the (0001) TlPa$_{3}$O$_{8}$ surface (R-3m, No. 166) was studied in r²SCAN+rVV10, where its E$_{vac}$ − E$_{VBM}$ equals 5.4 eV.
AgCu$_{2}$TaSe$_{4}$ (Pma2, No. 28) was studied in DD-r²SCANH with spin-orbit coupling, where its calculated E$_{g}$ equals 2.7 eV.
Mn$_{2}$Cu (C2/m, No. 12) was studied in DFT (r2SCAN), where its bulk modulus B equals 84 GPa.
Sr$_{3}$GeSe$_{4}$ (I-43m, No. 217) was studied in hybrid DFT (HSE06), where its calculated E$_{g}$ (direct) equals 3.16 eV and its calculated band gap in the presence of spin-orbit coupling equals 3.01 eV.
Within DFT (r2SCAN), MoB$_{4}$ (P6$_{3}$/mmc, No. 194) is found to have a volume of 8 A^3/atom.
Within DFT (r2SCAN), LiPd$_{2}$ScSe$_{2}$ (I-42d, No. 122) is found to have a density of 6.26 g/cm³, a formation energy with respect to competing phases of 225 meV/atom and an atomisation energy per atom of 4.14 eV atom⁻¹.
Within DFT (r2SCAN), the (100) surface of Hf3Pt3CuInSn2 (Imm2) is found to have an E$_{vac}$ − E$_{F}$ of 4.4 eV.
MgZn3Ga2Sb2N8 (P1) was studied in r²SCAN+rVV10, where its volume equals 12 A^3/atom.